DFT results

When HfSi₃₁ (I-43m, #217) is calculated with r²SCAN, harmonic, the minimum optical phonon frequency at q = 0 (r2SCAN, imaginary given as negative) is 70 cm-1, the r2SCAN wavenumber of the highest optical mode at Γ excluding the non-analytical term is 506 cm-1, the lowest r2SCAN vibrational frequency among modes that double the unit cell (negative for an imaginary mode) is 57 cm-1, the largest imaginary phonon frequency (r2SCAN, given as negative, 0 if none) is 0 cm-1, the ω_max (r2SCAN) is 506 cm-1 and the average phonon frequency (r2SCAN) is 321 cm-1.